Formula, Space group, System, Method, Minimum direct G0W0 band gap with spin-orbit coupling (HSE06 starting point) [eV], "Minimum direct gap minus fundamental gap (G0W0 on HSE06, with spin-orbit coupling) [eV]"
monoclinic Tl6Ti2O7, C2/m, start: HSE06, G₀W₀@HSE06 (with r2SCAN's spin-orbit coupling added), 2.52, 0.03
Co2Al4O9, P-3c1, start: HSE06, G₀W₀@HSE06, 4.55, 0.02